Q: What does LDA give for Ni4MnSi4Ge2 [C2] (remark: doubtful: it includes the strain energy of another functional's geometry)?
A: The energy of mixing from MnNi4Ge6 and MnNi4Si6 in the I-42m structure is 8.577 meV/atom.